DFT results

monoclinic Ti5O8 [C2/m, no. 12] was studied in r2SCAN, where its theoretical density equals 4.43 g/cm³, its E_compound − E_competing phases equals 27 meV per atom, its cohesive energy (E_coh) equals 6.73 eV/atom and its D(EF) equals 0.29 per eV per atom.